Calculated properties

We ran r2SCAN+SOC on a Sn-on-Ge substitution (SnGe) (site 1 of 2) in monoclinic Ba4Ge2O in P21/m, monoclinic (1 out of 8) and found that its density of states within about 0.4 eV of the Fermi energy is 0.290 states/eV per atom.

When cubic InCuZr in F-43m, cubic is calculated with PBEsol, the optical reflectance for 589 nm light is 51.88 %, the optical constant n at 589 nm is 4.080 and the imaginary refractive index (589 nm) is 2.847.